Calculated properties

formula	space group	system	method	electron work function [eV]
NiAsS	#29	(010) face, 5.6 Å film	DFT (LDA)	4.83
Au2SnBi	#187	(11-20) face, 8.9 Å film	DFT (r2SCAN)	4.41
Ca3Mg2Al	-	(110) film, about 11 Å thick	TM	3.13
LaYAu4	-	(101)-cut slab, about 10 Å thick, with Cu for the outermost Au	DFT-PBEsol	3.69